First-principles data

| Compound | Symmetry | Case | Functional | Result | expt. |
|---|---|---|---|---|---|
| Cd1 K1 S4 Tl1 Zr1 | I222 | - | HSE06+BSE | binding energy of the lowest direct exciton 0.385 eV; energy of the lowest bright exciton 3.044 eV; refractive index at 589 nm with excitons 2.758 | - |
| germanium(IV) bromide | I-42m | pressure: 6 GPa | HSE06+BSE | binding energy of the lowest direct exciton 0.746 eV; energy of the lowest bright exciton 3.221 eV; refractive index at 589 nm with excitons 2.277 | - |
| Ca1 Hf1 Nb2 O8 | I-4m2 | - | HSE06+BSE | binding energy of the lowest direct exciton 0.626 eV; reflectance at 589 nm 12.19 %; refractive index at 589 nm 2.073 | - |
| potassium biselenite | P-1 | - | HSE06+BSE | binding energy of the lowest direct exciton 1.883 eV; energy of the lowest bright exciton 4.290 eV; refractive index at 589 nm with excitons 1.820 | - |
| Br2 Cl1 Rb3 | P-3m1 | - | G0W0+BSE | binding energy of the lowest direct exciton 0.978 eV; energy of the lowest bright exciton 6.481 eV; refractive index at 589 nm with excitons 1.604 | - |
| C4H9NO4Se | Pc | - | HSE06+BSE | binding energy of the lowest direct exciton 2.705 eV | - |
| Tl2ZnF4 | I4/mmm | +2% biaxial strain in the (001) plane | HSE06+BSE | binding energy of the lowest direct exciton 0.626 eV; onset of strong absorption (10 per μm) 4.360 eV; reflectance at 589 nm 11.56 %; refractive index at 589 nm 2.030 | - |
| bismuth oxide fluoride | R-3m | pressure: 3 GPa | HSE06+BSE | binding energy of the lowest direct exciton 0.389 eV; refractive index at 589 nm with excitons 2.328 | BiOF (zavaritskite, P4/nmm) at ambient pressure: refractive index 2.213 (at 589 nm) |
| C4H5N3O2 | P1 | -1.5% uniaxial deformation along [100] | HSE06+BSE | binding energy of the lowest direct exciton 2.713 eV; energy of the lowest bright exciton 2.311 eV | - |
| As1 Cs2 F6 Rb1 | Fm-3m | (110) biaxial strain, ε = +2.4% | HSE06+BSE | binding energy of the lowest direct exciton 1.516 eV; energy of the lowest bright exciton 4.275 eV; refractive index at 589 nm with excitons 1.658 | - |
| Ca2 Ga1 Nb1 O6 | I4/m | - | HSE06+BSE | binding energy of the lowest direct exciton 0.931 eV; energy of the lowest bright exciton 4.733 eV; refractive index at 589 nm with excitons 2.204 | - |
| H1 Li3 Se1 | Pm-3m | +1% biaxial strain in (111), no Poisson relaxation | HSE06+BSE | binding energy of the lowest direct exciton 0.347 eV; energy of the lowest bright exciton 4.587 eV; refractive index at 589 nm with excitons 2.617 | - |
| K2TlPO4 | Imm2 | +1.5% biaxial strain in the (001) plane | HSE06+BSE | binding energy of the lowest direct exciton 1.014 eV; energy of the lowest bright exciton 4.059 eV; refractive index at 589 nm with excitons 1.927 | - |
| F7 Ga1 Rb1 Sc1 | Amm2 | +1.2% uniaxial deformation along [001] | HSE06+BSE | binding energy of the lowest direct exciton 1.493 eV; energy of the lowest bright exciton 6.047 eV; refractive index at 589 nm with excitons 1.594 | - |
| C14H24Sn2 | C2/m | in the C14H24Ge2 lattice | HSE06+BSE | binding energy of the lowest direct exciton 2.128 eV; refractive index at 589 nm with excitons 1.797 | - |